fluorinated wurtzite ZnO (10-10) surface with an F coverage of 11.9 nm⁻², ligand transfer F* + SiCl4 → Cl* + SiFCl3, which hands Cl to a top Zn atom (originally bonded to 4 F and 1 O), 1.34 nm² surface cell | r2SCAN+rVV10 (remark: this method missed its lab check on barriers; the surface is metastable, as it has a lower form) | barrier height measured from the adsorbed state 0.56 eV | apparent activation barrier relative to the separated reactants 0.02 eV | reverse activation barrier relative to the adsorbed products 1.56 eV | overall barrier including desorption (largest rise from any state to a later one) 0.56 eV